First-principles data

potassium silver chloride (KAgCl2) (space group P6_3mc)
functional: r2SCAN+rVV10
ρ: 3.63 g/cm³
decomposition energy (negative if stable): 42 meV atom⁻¹
atomization energy per atom: 3.12 eV per atom

LiO6Si2Ti pyroxene
functional: r2SCAN
ρ: 3.23 g/cm³
decomposition energy (negative if stable): 2 meV atom⁻¹
atomization energy per atom: 6.24 eV per atom

ISbTe (space group Pnma)
functional: optB86b-vdW
ρ: 5.72 g/cm³
experiment: density = 5.96 g/cm³ (298 K, X-ray)

double perovskite NiO6Sr2W (space group I4/m)
functional: PBE
ρ: 6.83 g/cm³
decomposition energy (negative if stable): 31 meV atom⁻¹
atomization energy per atom: 5.83 eV per atom
experiment: NiO6Sr2W (tetragonal double perovskite, I4/m): density = 6.97 g/cm³ (powder, nanostructure, 292 K, X-ray density, nanocrystalline, 49 nm crystallites, XRD Rietveld refinement)

yttrium mercury nitride (Y3HgN) (space group Pm-3m)
functional: r2SCAN
ρ: 7.28 g/cm³
atomization energy per atom: 4.61 eV per atom
density of states at the Fermi energy: 0.25 per eV per atom

Ca-La-Ni-Zn compound CaLaNi4Zn6 (space group P6/mmm), spin-restricted
functional: r2SCAN
ρ: 7.09 g/cm³
atomization energy per atom: 3.11 eV per atom
density of states at the Fermi energy: 0.559 per eV per atom

rubidium barium tantalum selenide (RbBaTaSe4) (space group P2_1/m)
functional: PBE
ρ: 4.68 g/cm³
decomposition energy (negative if stable): -126 meV atom⁻¹
atomization energy per atom: 4.38 eV per atom

Nb-Ni-Ga compound Nb6Ni7Ga6 (space group P-4m2)
functional: PBE
ρ: 7.89 g/cm³
atomization energy per atom: 5.14 eV per atom
density of states at the Fermi energy: 0.20 per eV per atom

TaSiSb (space group P4/nmm)
functional: r2SCAN
ρ: 10.06 g/cm³
decomposition energy (negative if stable): 67 meV atom⁻¹
atomization energy per atom: 5.38 eV per atom
density of states at the Fermi energy: 0.20 per eV per atom

lutetium indium selenide (Lu3InSe6) (space group P2_1/m)
functional: r2SCAN+rVV10
ρ: 7.63 g/cm³
decomposition energy (negative if stable): 41 meV atom⁻¹
atomization energy per atom: 4.96 eV per atom

F6KNaSi (space group P4/nmm)
functional: r2SCAN
ρ: 2.62 g/cm³
decomposition energy (negative if stable): 12 meV atom⁻¹
atomization energy per atom: 4.69 eV per atom

silver palladium tin selenide (AgPd2SnSe4) (space group R-3m)
functional: r2SCAN
ρ: 7.65 g/cm³
atomization energy per atom: 3.30 eV per atom
density of states at the Fermi energy: 0.52 per eV per atom

copper iron chloride (Cu3FeCl6) (space group R-3)
functional: r2SCAN+rVV10
ρ: 4.04 g/cm³
atomization energy per atom: 3.35 eV per atom

calcium molybdenum oxide (CaMo2O4) (space group Fd-3m)
functional: r2SCAN+U
ρ: 5.15 g/cm³
decomposition energy (negative if stable): 14 meV atom⁻¹

BaFe2O3 (space group Immm)
functional: r2SCAN+U
ρ: 6.04 g/cm³

CdTe (space group Fm-3m)
functional: PBE
ρ: 5.43 g/cm³
decomposition energy (negative if stable): 92 meV atom⁻¹
atomization energy per atom: 1.95 eV per atom
experiment: CdTe (F-43m): cohesive energy = 2.2 eV per atom; CdTe (cubic, F-43m): density = 5.86 g/cm³

cobalt oxide (Co3O4) (space group P2/m)
functional: r2SCAN+rVV10
ρ: 6.13 g/cm³
decomposition energy (negative if stable): 174 meV atom⁻¹
atomization energy per atom: 5.00 eV per atom
experiment: Co3O4 (Fd-3m): density = 6.07 g/cm³ (288 to 298 K); Co3O4 (cubic, Fd-3m): cohesive energy = 4.6535 eV per atom (0 K)

B2CLu (space group Pbam)
functional: r2SCAN
ρ: 8.59 g/cm³
decomposition energy (negative if stable): -15 meV atom⁻¹
atomization energy per atom: 6.71 eV per atom
density of states at the Fermi energy: 0.18 per eV per atom

Co3Ni (space group P63/mmc)
functional: r2SCAN
ρ: 9.19 g/cm³
decomposition energy (negative if stable): 8 meV atom⁻¹
atomization energy per atom: 4.72 eV per atom
density of states at the Fermi energy: 0.57 per eV per atom

strontium iodide (SrI2) (space group R-3)
functional: r2SCAN+rVV10
ρ: 3.64 g/cm³
decomposition energy (negative if stable): 54 meV atom⁻¹
atomization energy per atom: 3.51 eV per atom
experiment: SrI2 (Pbca): density = 4.55 g/cm³, cohesive energy = 3.23 eV per atom (heats of formation)

rubidium silver tantalum sulfide (Rb2AgTaS4) (space group Fddd)
functional: r2SCAN+rVV10
ρ: 4.20 g/cm³
decomposition energy (negative if stable): 26 meV atom⁻¹
atomization energy per atom: 4.37 eV per atom

rubidium zinc antimonide (RbZn4Sb4) (space group Cmmm)
functional: r2SCAN+rVV10
ρ: 5.08 g/cm³
atomization energy per atom: 2.22 eV per atom
density of states at the Fermi energy: 0.223 per eV per atom

Y2O2Se (space group P-3m1)
functional: r2SCAN
ρ: 5.54 g/cm³
decomposition energy (negative if stable): -86 meV atom⁻¹

Na3S4Sb (space group R3c)
functional: PBE
ρ: 2.75 g/cm³
decomposition energy (negative if stable): 6 meV atom⁻¹
atomization energy per atom: 3.04 eV per atom